Simulation summary

Q: What does HSE06+D3(BJ) give for As4Se4IBr3 in Cm, No. 8?
A: The calculated band gap is 1.58 eV.

Q: What does DFT-HSE06 give for Ag2SCl6 in C2/m, No. 12?
A: The calculated band gap is 2.82 eV.